OH-terminated amorphous SiO2 (4.1 OH nm⁻²), reaction O-H* + Ru(cymene)(chd) → O-Ru(chd)(cymene·H)* (Ru(cymene)(chd) = (1,3-cyclohexadiene)(p-cymene)ruthenium) at a full inhibitor layer of bis(dimethylamino)dimethylsilane (bound by SiMe2(NMe2)2 + H* → SiC4H12N* + C2H7N; 2.1 per nm²), less one molecule per cell,, slab cell with a surface area of 1.45 nm² by r²SCAN+rVV10 (remark: one patch of a glass that a learned potential made; the reference layer relaxed to a lower form; the slab has a lower form) -> H–C distance of the forming or breaking bond in the activated complex 1.32 Å, Ru–O distance of the forming or breaking bond in the activated complex 3.76 Å, O–H distance of the forming or breaking bond in the activated complex 1.41 Å, Ru–C distance of the forming or breaking bond in the activated complex 2.43 Å